orthorhombic Rb2CaPbSb2 (space group No. 72) by r2SCAN+rVV10 → calculated minimum direct band gap with spin-orbit coupling 0.54 eV
TiRhCuZn (space group F-43m) by r²SCAN → CIELAB lightness 77, CIE 1976 a* coordinate 2, yellowness (b*) 2, chroma in the CIE L*a*b* colour space 3
TaMoS4 (space group Cm) by HSE06 → magnitude of the largest Mo magnetic moment within atomic spheres 0.40 Bohr magnetons
VCoNiAl (space group F-43m) by r²SCAN → average QTAIM charge of V 1.00 e, average QTAIM charge of Co -1.30 e, average QTAIM charge of Ni -1.48 e, average QTAIM charge of Al 1.78 e
trigonal Pb5Bi2Te8 (space group No. 164) by r2SCAN+rVV10 → number of electrons in occupied 6s states per Pb atom 1.9, VBM-referenced center of mass of the occupied Pb 6s partial DOS -7.69 eV, number of electrons in occupied 6p states per Pb atom 1.8, number of electrons in occupied 6s states per Bi atom 2.0, VBM-referenced center of mass of the occupied Bi 6s partial DOS -10.90 eV, number of electrons in occupied 6p states per Bi atom 2.6
orthorhombic CaZn2WN4 (space group No. 31) by r²SCAN → electron effective mass m* 0.86 m0
tetragonal FeCuGe (space group No. 129) by r²SCAN → unscreened Drude plasma energy 5.98 eV, minimum unscreened plasma energy over polarizations 5.46 eV, lowest plasmon energy 17.46 eV, solar absorptance of an opaque sample 39 %, T_vis of a 10 nm film 25 %, width of the hyperbolic region 0.00 eV
cubic La6Zn23 (space group No. 225) by r²SCAN → elastic shear modulus 36.9 GPa, elastic modulus 93.3 GPa, Poisson's coefficient ν 0.26, ρ 7.07 g/cm³, bulk modulus under hydrostatic loading 66.0 GPa, Ranganathan–Ostoja-Starzewski anisotropy index 0.01
triclinic RbKNp2Cl8 (space group No. 2) by r2SCAN+U → E above hull 89 meV atom⁻¹, ρ 3.46 g/cm³
Ca4Pd3Ag (space group P4/mmm) by r²SCAN → Ca 3d partial density of states at the Fermi level per eV per Ca atom 0.23, Pd 4d partial density of states at the Fermi level per eV per Pd atom 0.085, Ag 4d partial density of states at the Fermi level per eV per Ag atom 0.018
rock salt ruthenium monohydride by r²SCAN → interband contribution to ε2 at 0.5 eV 56, interband contribution to ε2 at 0.75 eV 61, interband contribution to ε2 at 1 eV 38, interband contribution to ε2 at 1.25 eV 31, interband contribution to ε2 at 1.5 eV 27, interband contribution to ε2 at 2 eV 27
monoclinic La3Mg2Ni4 (space group No. 12) by r²SCAN → C46 -2.3 GPa
tetragonal BiPd2F11 (space group No. 140) by HSE06 → calculated VBM–CBM gap 2.8 eV
Ru2AlP (space group Cmcm) by r²SCAN → Bader volume averaged over Ru sites 17.8 Å^3, Bader volume averaged over Al sites 5.6 Å^3, Bader volume averaged over P sites 12.7 Å^3
trigonal CsKCd2Sb2 (space group No. 164) by r2SCAN+rVV10 → electron effective mass mn* (density of states) 0.11 m0, effective density of states at the conduction band edge at 300 K 8.6e+17 per cm³, energy of the next conduction band above the lowest one 0.11 eV, hole eff. mass 0.33 m0, hole density-of-states effective mass 0.82 m0, valence-band effective DOS at 300 K 1.9e+19 per cm³
Sr2YNpO6 (space group P21/c) by r2SCAN+U → total magnetic moment per atom 0.0 μ_B/atom
hexagonal HfAuGa (space group No. 187) by r²SCAN → interband contribution to ε2 at 0.5 eV 0.25, interband contribution to ε2 at 0.75 eV 3.8, interband contribution to ε2 at 1 eV 22, interband contribution to ε2 at 1.25 eV 26, interband contribution to ε2 at 1.5 eV 20, interband contribution to ε2 at 2 eV 24
orthorhombic Ti5AuZn6 (space group No. 71) by r²SCAN → net spin moment μS from a spin-orbit calculation 0.98 μB per formula unit
monoclinic SrPdGe (space group No. 14) by r²SCAN → plasma frequency 2.56 eV, rms electron group velocity at EF 4.86 ×10⁵ m/s, ρ·λ 38.2 ×10⁻¹⁶ Ω m², ħω_p,min 2.30 eV, ωp,max 2.86 eV, product of bulk resistivity and mean free path (ρ0λ) along the optimal axis 32.1 ×10⁻¹⁶ Ω m²
rhombohedral K2ScInI6 (space group No. 146) by r2SCAN+rVV10 → number of electrons in occupied 3p states per K atom 6.0, VBM-referenced center of mass of the occupied K 3p partial DOS -13.61 eV, number of electrons in occupied 3d states per Sc atom 1.6, number of electrons in occupied 5s states per In atom 1.9, VBM-referenced center of mass of the occupied In 5s partial DOS -2.70 eV, number of electrons in occupied 5p states per In atom 1.0
cubic bismuth silicon oxide (space group No. 197) by r²SCAN → electron effective mass m* 0.84 m0; vs lab value: electron mass = 14 m_e (photocarrier kinetic response)
triclinic AgS2O6Cl2 (space group No. 2) by r2SCAN+rVV10 → total magnetic moment per atom 0.0 μ_B/atom
rhombohedral Rb4Ce3SmS8 (space group No. 166) by HSE06 (remark: 4f levels left out) → calculated VBM–CBM gap 3.0 eV
Ba3MgH8 (space group P63mc) by r²SCAN → V/N 15 Å³/atom
antiperovskite Ba3SnO (space group Pm-3m) by r2SCAN+rVV10 → number of electrons in occupied 2p states per O atom 5.3, O 2p-band center vs. EF (occupied states) -3.85 eV
monoclinic Ru2I3Br3 (space group No. 6) by r2SCAN+rVV10 → solar absorptance of an opaque sample 71 %, T_vis of a 10 nm film 49 %, width of the hyperbolic region 0.00 eV, mean imaginary part of the interband dielectric function from 800 to 2500 nm 2.3
tetragonal LaTi2Ga4 (space group No. 139) by r²SCAN → Bader volume averaged over La sites 21.6 Å^3, Bader volume averaged over Ti sites 13.3 Å^3, Bader volume averaged over Ga sites 20.9 Å^3
tetragonal LaTcRhSi2 (space group No. 119) by r²SCAN → magnitude of e²qQ/h at the Tc site 21.9 MHz, highest NQR transition frequency for Tc 3.65 MHz, Rh-site Vzz 5.68 ×10²¹ V/m², (Vxx − Vyy)/Vzz at the Rh site 0.00, Si-site Vzz 3.13 ×10²¹ V/m², (Vxx − Vyy)/Vzz at the Si site 0.86
tetragonal Mg2Rh5ZnSi2 (space group No. 127) by r²SCAN → width of the hyperbolic region 0.00 eV, mean imaginary part of the interband dielectric function from 800 to 2500 nm 37
tetragonal Zr4Fe4Si7 (space group No. 139) by r²SCAN → Bader volume averaged over Zr sites 13.9 Å^3, Bader volume averaged over Fe sites 11.9 Å^3, Bader volume averaged over Si sites 15.9 Å^3
tetragonal Ni3In (space group No. 139) by r²SCAN → C_abs/V of a small sphere in water (400–700 nm) 24 μm²/μm³, C_abs/V of a small sphere in water (700–1350 nm) 4.0 μm²/μm³
orthorhombic Zr6C2O (space group No. 58) by r²SCAN → C11 262 GPa, C12 93.5 GPa, C13 92.0 GPa, C22 294 GPa, C23 87.7 GPa, C33 264 GPa